Calculated properties

Formula	Space group	Method	Remark	Energy of mixing from Mg3ZnO4 and Mg3CdO4 in the R-3m structure [meV/atom]
monoclinic Cd2Mg9O12Zn	No. 12	LAK	doubtful: it includes the strain energy of another functional's geometry	13.52